## TiPtSi (space group No. 216), under 3 GPa
r2SCAN meta-GGA results
lattice constant a: 5.839 Å
density ρ: 9.043 g/cc
mean nearest-neighbor separation: 2.528 Å
shortest bond length from Si to its first coordination sphere: 2.528 Å
distance from Si to its farthest first-shell neighbor: 2.528 Å
volume strain ε_V: -1.591 %

## NaTbO2 (space group I41/amd)
GGA-PBEsol results
lattice constant a: 4.609 Å
unit-cell parameter c: 10.27 Å
density ρ: 6.513 g/cc
mean nearest-neighbor separation: 2.292 Å
experiment: a = 4.631, c = 10.374 Å (α-LiFeO2 type)

## Si2GeSn (space group R3m), +0.8% biaxial strain in the (0001) plane
r2SCAN meta-GGA results
lattice constant a: 4.106 Å
unit-cell parameter c: 20.07 Å
density ρ: 4.206 g/cc
mean nearest-neighbor separation: 2.457 Å
shortest bond length from Sn to its first coordination sphere: 2.572 Å
distance from Sn to its farthest first-shell neighbor: 2.604 Å

## Ti3VC2N2 (space group R-3m)
r2SCAN meta-GGA results
lattice constant a: 3.002 Å
unit-cell parameter c: 29.41 Å
density ρ: 5.351 g/cc
mean nearest-neighbor separation: 2.111 Å

## Sr₂Au₄ZnAgAl₄ (space group No. 12)
r2SCAN meta-GGA results
lattice constant a: 16.82 Å
length of lattice vector b: 4.403 Å
unit-cell parameter c: 7.621 Å
density ρ: 8.207 g/cc
mean nearest-neighbor separation: 2.727 Å
conventional unit-cell parameter β: 116.9 deg

## Zr4BN3 (space group Pm-3m)
r2SCAN meta-GGA results
lattice constant a: 4.656 Å
density ρ: 6.870 g/cc
mean nearest-neighbor separation: 2.328 Å

## Mo₂Ru₃Ir₂Rh (space group No. 38)
r2SCAN meta-GGA results
lattice constant a: 4.356 Å
length of lattice vector b: 5.469 Å
unit-cell parameter c: 9.459 Å
density ρ: 14.48 g/cc
mean nearest-neighbor separation: 2.686 Å

## ordered Sn₁.₅GeSi₀.₅N₄ (space group No. 160), under 6 GPa
r2SCAN meta-GGA results
lattice constant a: 6.004 Å
unit-cell parameter c: 14.69 Å
density ρ: 6.970 g/cc
mean nearest-neighbor separation: 1.912 Å
shortest bond length from N to its first coordination sphere: 1.769 Å
distance from N to its farthest first-shell neighbor: 2.128 Å

## cubic TiS₂ (space group No. 227)
r2SCAN meta-GGA results
lattice constant a: 9.813 Å
density ρ: 3.149 g/cc
mean nearest-neighbor separation: 2.427 Å
experiment: TiS2 (P-3m1): density = 3.28 g/cm³

## YSc₃O₈ (space group No. 8), (010)-plane biaxial strain: -1.6%
r2SCAN meta-GGA results
lattice constant a: 12.65 Å
length of lattice vector b: 3.525 Å
unit-cell parameter c: 6.515 Å
density ρ: 4.431 g/cc
mean nearest-neighbor separation: 1.888 Å
shortest bond length from Sc to its first coordination sphere: 2.038 Å

## ordered CoGa₀.₂₅Al₀.₇₅ (space group No. 47)
r2SCAN meta-GGA results
lattice constant a: 2.831 Å
length of lattice vector b: 3.997 Å
unit-cell parameter c: 7.996 Å
density ρ: 7.090 g/cc
mean nearest-neighbor separation: 2.444 Å
mean Al–neighbor distance (8 nearest neighbors): 2.449 Å

## YHf2N3 (space group P-3m1), +2% uniaxial strain along [0001]
r2SCAN meta-GGA results
lattice constant a: 3.248 Å
unit-cell parameter c: 8.247 Å
density ρ: 10.76 g/cc
mean nearest-neighbor separation: 2.284 Å
shortest bond length from Hf to its first coordination sphere: 2.242 Å
distance from Hf to its farthest first-shell neighbor: 2.303 Å